the fcc Ir(111) / D022 Al3Ti(112) junction, listed from the bottom up, matched at 13:3 surface cells, strained by up to 2.3%, each crystal's close-packed rows turned from the last one's by 21° | r2SCAN + Landauer transport (remark: this method missed its lab check on sharp joins of pure metals; an idealized interface; it has moments that may be an artifact) | ASR (area-specific resistance): 1.53 fΩ m² | mean electron reflectance for upward incidence from the lower Ir: 81.1 % | ⟨R⟩ from the top Al3Ti side: 29.4 % | areal Landauer conductance: 0.3611 ×10¹⁵ S/m²
interface between two Si-terminated fluorite CoSi2(111) slabs with 3.3 interfacial N atoms per nm², stack given from the bottom upwards, close-packed rows parallel, two leads in alignment | r2SCAN + Landauer transport (remark: this method missed its lab check on sharp joins of pure metals; an idealized interface; may not be converged; a lower structure may exist) | ASR (area-specific resistance): 1.40 fΩ m² | average probability of electron reflection: 53.8 % | areal Landauer conductance: 0.3828 ×10¹⁵ S/m²
pair of B20-CoSi(001) leads joined through 7.8 × 10¹⁴ atoms cm⁻² of oxygen, stack given from the bottom upwards, close-packed rows aligned | PBEsol + Landauer transport (remark: the same calculation in r2SCAN missed its lab check on sharp joins of pure metals; an idealized interface; sensitive to the cell, as the crystal has few channels; its magnetic state is unsure; a lower structure may exist) | ASR (area-specific resistance): 30.9 fΩ m² | average probability of electron reflection: 69.8 % | areal Landauer conductance: 0.02260 ×10¹⁵ S/m²
Σ79 (10 7 3)[-111] symmetric tilt grain boundary in bcc W | LAK + Landauer transport (remark: the same calculation in r2SCAN missed its lab check) | ASR (area-specific resistance): 1.56 fΩ m² | average probability of electron reflection: 53.0 % | areal Landauer conductance: 0.3394 ×10¹⁵ S/m²
hcp Ru(0001) / 4 atomic planes of hcp Ti(0001) / hcp Ru(0001) junction, layers given from bottom to top, coincidence supercell of 16:13:16 surface cells, strain ≤ 1.5%, close-packed directions rotated by 14° then 14° from one crystal to the next | PBEsol + Landauer transport (remark: the same calculation in r2SCAN missed its lab check on sharp joins of pure metals; an idealized interface) | ASR (area-specific resistance): 1.56 fΩ m² | average probability of electron reflection: 72.3 % | areal Landauer conductance: 0.4642 ×10¹⁵ S/m²
(20-25) twin boundary of TaN with the WC structure | r2SCAN + Landauer transport (remark: this method missed its lab check on pure metals' clean boundaries; sensitive to the cell, as the crystal has few channels) | ASR (area-specific resistance): 87.0 fΩ m² | average probability of electron reflection: 69.1 % | areal Landauer conductance: 0.007941 ×10¹⁵ S/m²
bcc Mo(110) / 14.2 O atoms per nm² / bcc W(110) junction, from bottom to top, strain no more than 0.3%, close-packed rows aligned | PBEsol + Landauer transport (remark: the same calculation in r2SCAN missed its lab check on sharp joins of pure metals; an idealized interface) | ASR (area-specific resistance): 4.05 fΩ m² | mean electron reflectance for upward incidence from the lower Mo: 83.3 % | 1 − T̄ for electrons incident from the upper W (T̄ = mean transmission probability): 77.6 % | areal Landauer conductance: 0.1987 ×10¹⁵ S/m²
the Σ17 (410)[001] symmetric tilt grain boundary in fcc Ir | r2SCAN + Landauer transport (remark: this method missed its lab check; may not be converged) | ASR (area-specific resistance): 0.623 fΩ m² | average probability of electron reflection: 55.9 % | areal Landauer conductance: 0.8977 ×10¹⁵ S/m²
the Σ41 (443)[1-10] symmetric tilt grain boundary in bcc Mo | LAK + Landauer transport (remark: the same calculation in r2SCAN missed its lab check) | ASR (area-specific resistance): 0.962 fΩ m² | average probability of electron reflection: 52.7 % | areal Landauer conductance: 0.5479 ×10¹⁵ S/m²
Σ83 (735)[11-2] symmetric tilt grain boundary in CsCl-type IrAl | PBEsol + Landauer transport (remark: the same calculation in r2SCAN missed its lab check on pure metals' clean boundaries; may not be converged) | ASR (area-specific resistance): 8.05 fΩ m² | average probability of electron reflection: 72.5 % | areal Landauer conductance: 0.08996 ×10¹⁵ S/m²
stacking fault on (1 1 0) with displacement vector 1/4[1 -1 1] in C11b MoSi2 | LAK + Landauer transport (remark: the same calculation in r2SCAN missed its lab check on pure metals' clean boundaries; sensitive to the cell, as the crystal has few channels) | ASR (area-specific resistance): 54.7 fΩ m² | average probability of electron reflection: 85.2 % | areal Landauer conductance: 0.01556 ×10¹⁵ S/m²
F at the (3 -4 0)/(2 -11 10) Σ75 asymmetric GB (52.2°) of fcc Cu, lowest-lying configuration found, 2.09 solute atoms nm⁻² | r2SCAN + Landauer transport (remark: this method missed its lab check on pure metals' clean boundaries) | ASR (area-specific resistance): 0.336 fΩ m² | average probability of electron reflection: 28.2 % | areal Landauer conductance: 0.8391 ×10¹⁵ S/m²
Σ17 (410)[001] symmetric tilt grain boundary in fluorite NiSi2 | PBEsol + Landauer transport (remark: the same calculation in r2SCAN missed its lab check on pure metals' clean boundaries; a lower structure may exist) | ASR (area-specific resistance): 3.02 fΩ m² | average probability of electron reflection: 62.7 % | areal Landauer conductance: 0.2080 ×10¹⁵ S/m²
the Σ19 (116)[1-10] symmetric tilt grain boundary in bcc Ta | PBEsol + Landauer transport (remark: the same calculation in r2SCAN missed its lab check) | ASR (area-specific resistance): 0.643 fΩ m² | average probability of electron reflection: 53.8 % | areal Landauer conductance: 0.8373 ×10¹⁵ S/m²
the (21-34) twin boundary in hcp Ru | r2SCAN + Landauer transport (remark: this method missed its lab check) | ASR (area-specific resistance): 0.632 fΩ m² | average probability of electron reflection: 52.1 % | areal Landauer conductance: 0.8238 ×10¹⁵ S/m²
Σ11 (441)/(-2-25)[1-10] asymmetric tilt grain boundary in fcc Al | PBEsol + Landauer transport (remark: the same calculation in r2SCAN missed its lab check; a lower structure may exist) | ASR (area-specific resistance): 0.365 fΩ m² | mean electron reflection probability for incidence from the (441) grain: 34.0 % | mean electron reflection probability for incidence from the (-2-25) grain: 36.2 % | areal Landauer conductance: 0.9607 ×10¹⁵ S/m²
Ta-terminated NaCl-type TaN(111)/fcc Ir(111) heterostructure, bottom layer named first, 3:4 surface-cell coincidence, residual strain ≤ 0.5%, close-packed rows at 30° to those of the preceding crystal | r2SCAN + Landauer transport (remark: this method missed its lab check on sharp joins of pure metals; an idealized interface) | ASR (area-specific resistance): 0.990 fΩ m² | average reflection probability for electrons incident from the lower TaN: 61.6 % | 1 − T̄ for electrons incident from the upper Ir (T̄ = mean transmission probability): 65.8 % | areal Landauer conductance: 0.6440 ×10¹⁵ S/m²
C54 TiSi2(001) / 7.7 F atoms per nm² / bcc Mo(110) junction, lowermost crystal listed first, lattice-matched at 4:11 surface cells with up to 2% strain, close-packed rows rotated in plane by 13° from the preceding crystal's, axes a, b, c in order of increasing length | LAK + Landauer transport (remark: the same calculation in r2SCAN missed its lab check on sharp joins of pure metals; an idealized interface; a lower structure may exist) | ASR (area-specific resistance): 4.10 fΩ m² | average reflection probability for electrons incident from the lower TiSi2: 65.9 % | 1 − T̄ for electrons incident from the upper Mo (T̄ = mean transmission probability): 83.4 % | areal Landauer conductance: 0.1822 ×10¹⁵ S/m²
the fcc Cu(111) / 7 atomic planes of Ta-terminated rock-salt TaN(111) / 4 atomic planes of hcp Ru(0001) / fcc Cu(111) junction, listed from the bottom up, matched at 13:9:12:13 surface cells, strained by up to 1.6%, each crystal's close-packed rows turned from the last one's by 14° then 30° then 16°, the two leads aligned | PBEsol + Landauer transport (remark: the same calculation in r2SCAN missed its lab check on sharp joins of pure metals; an idealized interface; a lower structure may exist) | ASR (area-specific resistance): 2.63 fΩ m² | average probability of electron reflection: 74.5 % | areal Landauer conductance: 0.2835 ×10¹⁵ S/m²
Σ17 (530)[001] symmetric tilt grain boundary in C11b WSi2 | PBEsol + Landauer transport (remark: the same calculation in r2SCAN missed its lab check on pure metals' clean boundaries; sensitive to the cell, as the crystal has few channels) | ASR (area-specific resistance): 8.39 fΩ m² | average probability of electron reflection: 53.6 % | areal Landauer conductance: 0.06393 ×10¹⁵ S/m²
Σ19 (532)[-111] symmetric tilt grain boundary in fcc Ag | r2SCAN + Landauer transport (remark: this method missed its lab check) | ASR (area-specific resistance): 0.182 fΩ m² | average probability of electron reflection: 13.7 % | areal Landauer conductance: 0.7553 ×10¹⁵ S/m²
(32-51) twinning boundary in Hf (hcp) | LAK + Landauer transport (remark: the same calculation in r2SCAN missed its lab check) | ASR (area-specific resistance): 2.09 fΩ m² | average probability of electron reflection: 51.6 % | areal Landauer conductance: 0.2470 ×10¹⁵ S/m²
the Σ3 (441)/(225)[1-10] asymmetric tilt grain boundary in fcc Au | LAK + Landauer transport (remark: the same calculation in r2SCAN missed its lab check) | ASR (area-specific resistance): 0.107 fΩ m² | mean electron reflection probability for incidence from the (441) grain: 9.87 % | mean electron reflection probability for incidence from the (225) grain: 7.39 % | areal Landauer conductance: 0.8088 ×10¹⁵ S/m²
the asymmetric 78.6° tilt grain boundary about [110], (0 0 1)/(-7 7 2) in CsCl-type NiAl | PBEsol + Landauer transport (remark: the same calculation in r2SCAN missed its lab check on pure metals' clean boundaries) | ASR (area-specific resistance): 0.718 fΩ m² | mean electron reflection probability for incidence from the (0 0 1) grain: 40.5 % | mean electron reflection probability for incidence from the (-7 7 2) grain: 44.0 % | areal Landauer conductance: 0.5876 ×10¹⁵ S/m²
the Σ3 (111)[1-10] symmetric tilt grain boundary in rock-salt HfN | PBEsol + Landauer transport (remark: the same calculation in r2SCAN missed its lab check on pure metals' clean boundaries) | ASR (area-specific resistance): 0.634 fΩ m² | average probability of electron reflection: 43.1 % | areal Landauer conductance: 0.6802 ×10¹⁵ S/m²
fcc Cu(111) – a-W2N – fcc Cu(111) junction, a-W2N melt-quenched and about 10 Å thick, energetically lowest of 3 small configurations, bottom layer first, close-packed directions parallel, twinned leads | PBEsol + Landauer transport (remark: the same calculation in r2SCAN missed its lab check on sharp joins of pure metals; a learned potential made the glass) | ASR (area-specific resistance): 2.42 fΩ m² | average probability of electron reflection: 73.0 % | areal Landauer conductance: 0.3010 ×10¹⁵ S/m²
Σ3 (112)[1-10] symmetric tilt grain boundary (coherent twin) in bcc V | r2SCAN + Landauer transport (remark: this method missed its lab check; may be that of a magnetically ordered state, which other functionals don't give; may not be converged; its magnetic state is unsure) | ASR (area-specific resistance): 1.95 fΩ m² | average probability of electron reflection: 80.5 % | areal Landauer conductance: 0.4129 ×10¹⁵ S/m²
the fcc Rh(111) / 3 atomic planes of Ta-terminated rock-salt TaN(111) / fcc Rh(111) junction, listed from the bottom up, matched at 4:3:4 surface cells, strained by up to 0.1%, each crystal's close-packed rows turned from the last one's by 30° then 30°, the two leads twinned | PBEsol + Landauer transport (remark: the same calculation in r2SCAN missed its lab check on sharp joins of pure metals; an idealized interface) | ASR (area-specific resistance): 0.998 fΩ m² | average probability of electron reflection: 68.8 % | areal Landauer conductance: 0.6890 ×10¹⁵ S/m²
C11b-MoSi2(110)/B1-TiN(111) (11 atomic planes, N-terminated)/C11b-MoSi2(110) stack, layers given from bottom to top, coincidence supercell of 3:7:3 surface cells, strain ≤ 0.8%, close-packed directions rotated by 19° then 19° from one crystal to the next | LAK + Landauer transport (remark: the same calculation in r2SCAN missed its lab check on sharp joins of pure metals; an idealized interface; sensitive to the cell, as the crystal has few channels) | ASR (area-specific resistance): 20.7 fΩ m² | average probability of electron reflection: 68.5 % | areal Landauer conductance: 0.03312 ×10¹⁵ S/m²
(301)[010] symmetric tilt grain boundary in θ-CuAl2 | r2SCAN + Landauer transport (remark: this method missed its lab check on pure metals' clean boundaries; may include another fault beside the boundary) | ASR (area-specific resistance): 0.964 fΩ m² | average probability of electron reflection: 47.6 % | areal Landauer conductance: 0.4937 ×10¹⁵ S/m²
antiphase boundary on (1 1 0) with displacement vector 1/2[1 -1 0] in L12 Al3Lu | r2SCAN + Landauer transport (remark: this method missed its lab check on pure metals' clean boundaries) | ASR (area-specific resistance): 1.47 fΩ m² | average probability of electron reflection: 45.7 % | areal Landauer conductance: 0.3102 ×10¹⁵ S/m²
the hcp Ru(0001) / 4 atomic planes of bcc Ta(110) / fcc Rh(111) junction, listed from the bottom up, matched at 11:9:11 surface cells, strained by up to 0.3%, each crystal's close-packed rows turned from the last one's by 5° then 5° | LAK + Landauer transport (remark: the same calculation in r2SCAN missed its lab check on sharp joins of pure metals; an idealized interface) | ASR (area-specific resistance): 1.72 fΩ m² | mean electron reflectance for upward incidence from the lower Ru: 73.8 % | 1 − T̄ for electrons incident from the upper Rh (T̄ = mean transmission probability): 79.9 % | areal Landauer conductance: 0.4461 ×10¹⁵ S/m²